DFT results

Q: What does DFT (r2SCAN) give for orthorhombic Bi1 In3 Pd2 (#42)?
A: The bulk modulus is 86 GPa.

Task: estimate the DFT (r2SCAN) result for HfRuIn5 (P4/mmm).
Answer: bulk modulus 97 GPa